Computed values

Task: estimate the GW (G0W0 from r2SCAN) result for Tl₅SrTiVS₈ (P2) (start: r²SCAN).
Answer: calculated band gap 2.59 eV

Q: What does r²SCAN give for Sc3TiN3 (Cm)?
A: The formation energy per atom is -1.81 eV per atom.

Task: estimate the r2SCAN+U result for K₂MnV₂O₇ (P4̄2₁m).
Answer: calculated band gap 2.45 eV

Q: What does a fit to the RPA's screening (on r2SCAN's bands) give for BaSrScGaO₅ (C2)?
A: The range-separation parameter of the model dielectric function is 1.39 Å⁻¹.

Task: estimate the r2SCAN+rVV10 result for Y2ZnGaGeAsO2 (R3m).
Answer: V/N 17.5 Å3/atom

Task: estimate the Boltzmann equation in the hybrid HSE06 result for K2CuV2O7 (P-421m) (temperature: 300).
Answer: avg. phonon linewidth/frequency (300 K, BTE, HSE06) 9.29 %

Task: estimate the r²SCAN result for PbY4Si3O13 (P63).
Answer: formation energy per atom -3.34 eV per atom

Task: estimate the r2SCAN+rVV10 result for HfBeAs (P6̄m2).
Answer: a-axis plasma frequency 6.44 eV, plasma frequency ωp along b 6.44 eV, Drude plasma frequency for E ∥ c 8.02 eV and largest principal value of the plasma frequency tensor 8.02 eV

Task: estimate the r2SCAN+U result for LaVO₃ (Pnma).
Answer: ρ_calc 6.50 g/cc and E_hull (compound itself excluded from the hull) -62 meV per atom

Q: What does r2SCAN+rVV10 give for YThSbAs (R3m)?
A: The ρ_calc is 7.64 g/cc, the E_hull (compound itself excluded from the hull) is 35 meV per atom, the cohesive energy per atom is 5.61 eV per atom and the N(EF) is 0.43 per eV per atom.

Task: estimate the r²SCAN result for LiAl₅S₈ (Pmma).
Answer: formation energy per atom -1.31 eV per atom

Q: What does r²SCAN give for the (331) DyMgPdAg surface (F4̄3m)?
A: The surface formation energy is 1.13 J m⁻².

Q: What does phonons at Γ and the response to a field (r2SCAN+rVV10) give for PdS₂ (P2₁/c) (temperature: 600, bands: hse06, carriers: electrons, doping: 19)?
A: The static dielectric constant used in AMSET is 12.1 and the effective polar-optical-phonon (POP) energy is 26 meV.

Q: What does r2SCANh give for GaSiAs (P2₁2₁2₁)?
A: The formation energy per atom is -0.03 eV per atom.

Task: estimate the r2SCAN+rVV10 result for the (101̄0) KTaSe₃ surface (P6₃/mmc).
Answer: surface formation energy 0.22 J m⁻²

Task: estimate the r²SCAN result for SrLaRh₂O₆ (Pmn2₁).
Answer: maximum local magnetic moment 0.27 μB, volume magnetization μ0M 0.09 T, abs((N_↑ − N_↓)/(N_↑ + N_↓)) at EF 98 % and FM stabilisation energy against the most favourable competing order 4 meV per magnetic atom